When Pd₃Au₃Sn₂ [P6̄m2] is calculated with DFT (PBEsol), the E_f is -0.28 eV atom⁻¹.